oxidative addition of the FH₂Si–Cl bond to CH(NH₂) / CCSD(T) (PySCF, basis: def2-TZVPD) / E(separated reactants) − E(complex): 4.22 kJ mol⁻¹
formation of H₃Si–Al(NH₂)–NH₂ from Al(NH₂) and H₃Si–NH₂ by insertion / CCSD(T) at the basis limit / E(separated reactants) − E(complex): 24.31 kJ mol⁻¹ / insertion barrier height: 46.68 kJ mol⁻¹ / net energy change from reactants to products: -137.63 kJ mol⁻¹